Within PET-MAD-S 1.6 (machine-learned potential), Al1 Ga5 Sb6 (No. 21) is found to have a cell volume per atom of 29.0 Å³/atom.
Within LDA, orthorhombic K₃SbS₄ (under biaxial strain of +2% in the (001) plane, other dimensions fixed) is found to have an average electron effective mass of 0.45 m_0.